When the 8-formula-unit SrTiO3 perovskite supercell with 4 Ca substituted for Sr (one quasi-random cell, (001) film at +1% biaxial strain, space group Pm, pseudocubic axes a ≤ b) is calculated with LDA (remark: not checked against measurements; the perovskite cell's tilts and polarity may come from its cation order; for one orientation of the dopants; omits the quantum motion that keeps real SrTiO3 non-polar; includes local shifts around the defects), the polar displacement parallel to a averaged over titanium sites is 0.144 Å, the average b-axis polar displacement of titanium atoms is 0.059 Å and the average polar shift of Ti in the c direction is 0.000 Å.

We ran PBEsol on TiO2 in the rutile structure with Ti partially replaced by Al and P (1 and 1, respectively, in 16 formula units) (lowest arrangement found, stress-free, space group P1, the ideal rutile cell's axes a ≤ b) (remark: not checked against measurements; the rutile cell can't hold a distortion that may lower it; undoped rutile TiO2 comes out much too soft; includes local shifts around the defects) and found that its polar displacement parallel to a averaged over titanium sites is 0.037 Å, its average b-axis polar displacement of titanium atoms is 0.001 Å and its average polar shift of Ti in the c direction is 0.020 Å.

When rutile TiO2 with 1 Ti replaced by Gd and 1 O by F in a supercell of 8 formula units (lowest arrangement found, stress-free, space group P1, the ideal rutile cell's axes a ≤ b) is calculated with LDA (remark: not checked against measurements; undoped rutile TiO2 comes out much too soft; includes local shifts around the defects), the polar displacement parallel to a averaged over titanium sites is 0.002 Å, the average b-axis polar displacement of titanium atoms is 0.000 Å and the average polar shift of Ti in the c direction is 0.008 Å.

When TiO2 in the rutile structure with Ti partially replaced by Al and Ta (1 and 1, respectively, in 8 formula units) (lowest arrangement found, (001) film at -2% biaxial strain, space group Cm, the ideal rutile cell's axes a ≤ b) is calculated with r²SCAN+rVV10 (remark: not checked against measurements; undoped rutile TiO2 comes out much too soft; includes local shifts around the defects), the polar displacement parallel to a averaged over titanium sites is 0.011 Å, the average b-axis polar displacement of titanium atoms is 0.011 Å and the average polar shift of Ti in the c direction is 0.033 Å.